{"formula": "Sr3La4O9", "sg": "R32", "xc": "DFT-PBEsol", "calculated band gap Eg [eV]": 2.99}
{"formula": "Cs2Mg2PBi", "sg": "P4mm", "xc": "DFT-r2SCAN", "ΔEf [eV/atom]": -0.66}
{"formula": "NbCo2Ga", "sg": "I4/mmm", "xc": "DFT-r2SCAN", "density of states N(E) averaged over approximately EF ± 0.4 eV [states/eV per atom]": 0.258, "spin polarization near the Fermi level [%]": 74.90, "ω_max(Γ) of the simulation cell [cm-1]": 257.0, "largest single-site spin moment (m_max) [μ_B]": 1.169}
{"formula": "CoNiAgCu", "sg": "Pmm2", "xc": "DFT-HSE06", "net magnetic moment μ [μB per atom]": 0.76}